Calculated properties

According to r²SCAN, a V(Zn)⁰ center (site 2 of 3) in Sc₄AgZn₅ (P4/mmm, tetragonal) (40-atom cell, from the pure elements) has a formation energy of 1.34 eV.

According to r2SCAN+rVV10, a V(Rh)⁰ center in Rh₄Ni (I4/m, tetragonal) (30-atom cell, Rh-rich) (remark: doubtful: it includes the strain energy of another functional's geometry) has a formation energy of 2.00 eV.

According to r²SCAN, an Yᵢ⁰ center in Y₂TiPd₉ (P4/mmm, tetragonal) (24-atom cell, from the pure elements) (remark: doubtful: the cell's symmetry or starting geometry may have kept it from a lower structure) has a formation energy of 5.70 eV.

At the PET-OMat-S (machine-learned potential) level, a V(Hg)⁰ center (next to 4 Te) in Cd₃Hg₃SeTe₅ (P1, triclinic) (24-atom cell, from the pure elements) shows a formation energy of 1.63 eV.

At the GGA-PBEsol level, a Sr(Tl)⁰ center (site 2 of 2) in ordered Ba₀.₅Sr₀.₅TlI₃ (R3, rhombohedral) (30-atom cell, from the pure elements) shows a formation energy of -1.11 eV.

At the GGA-PBEsol level, a neutral C vacancy in TiNbCSn (P-6m2) (32-atom cell, from the pure elements) (remark: doubtful) shows a formation energy of 2.83 eV.

According to r2SCAN+D3(BJ), a V(Al)⁰ center in Sc₃InAl₂N₆ (C2/m, monoclinic) (36-atom cell, from the pure elements) has a formation energy of 8.34 eV.

At the PET-OMAD-S (machine-learned potential) level, a V(Sr)⁰ center (16-fold site) in SrPt₃ (R-3m, rhombohedral) (36-atom cell, Pt-rich) shows a formation energy of 0.94 eV.

According to MACE-MPA-0 (machine-learned potential), a Co(Ru)⁰ center (site 2 of 3) in Ca₂Ru₃CoGe₄ (P-4m2, tetragonal) (30-atom cell, from the pure elements) has a formation energy of -0.01 eV.

At the HSE level, a neutral Ba interstitial in BaScV2O8 (P-3m1) (36-atom cell, from the pure elements) (remark: doubtful: it includes the strain energy of another functional's geometry) shows a formation energy of -10.47 eV.

According to AM05, a Hᵢ⁰ center in ZrRh₅P (P4/mmm, tetragonal) (28-atom cell, from the pure elements) (remark: doubtful: it includes the strain energy of another functional's geometry) has a formation energy of -0.43 eV.

According to rVV10, a Hfᵢ⁰ center in ordered Hf₀.₅Zr₀.₅SSe (P2/m, monoclinic) (24-atom cell, from the pure elements) (remark: doubtful) has a formation energy of -1.26 eV.

At the r²SCAN level, a neutral Se vacancy (3-fold site) in In2Se5 (I4/m) (28-atom cell, In-rich) shows a formation energy of 0.51 eV.

According to r²SCAN, a neutral Ir vacancy in Ir2PdSi2 (P4/mbm) (40-atom cell, from the pure elements) has a formation energy of 1.17 eV.

At the rSCAN level, a Ge(Sn)⁰ center in SnPtGe (F-43m, cubic) (24-atom cell, from the pure elements) (remark: doubtful: it includes the strain energy of another functional's geometry) shows a formation energy of 0.32 eV.

According to AM05, a V(Rb)⁰ center (next to 1 Au and 5 Br) in Rb₄AuBr₃ (Cmmm, orthorhombic) (32-atom cell, from the pure elements) (remark: doubtful: it includes the strain energy of another functional's geometry) has a formation energy of 4.34 eV.